Calculated properties

Mn3Sn in Pm-3m, (111) surface / DFT (r2SCAN) / surface energy per unit area: 1.06 J/m2